First-principles data

At the r2SCAN+rVV10 with HSE06 band edges level, the cubic yttrium nitride (100)/orthorhombic AlGaN2(010) [wurtzite (10-10)] heterojunction shows a valence band offset (YN relative to AlGaN2) of 1.13 eV and a conduction band offset (YN relative to AlGaN2) of -2.19 eV.